First-principles data

formula, space group, system, functional, remark, result
Cu2SSe, P3m1, -, PET-OMat-S (machine-learned potential), -, volume 18.6 Å3/atom
NaCoZr2F11, C2/m, "+2% uniaxial strain along [010], other dimensions held", DFT-PBEsol, doubtful, E(ε) − E(0) 2.267 meV atom⁻¹